| crystal | symmetry | system | method | V/N [Å³/atom] |
|---|---|---|---|---|
| CdBeSe2 | I-42d | - | DFT-LDA | 21 |
| TaBi2NaO6 | R3 | -3% (10-10) biaxial strain | DFT (PBEsol) | 14 |
| Rb2BiSbO4 | C2 | - | DFT (r2SCAN) | 21 |
| MgCdO2 | R-3m | +1% biaxial strain in the (0001) plane | DFT (r2SCAN) | 11 |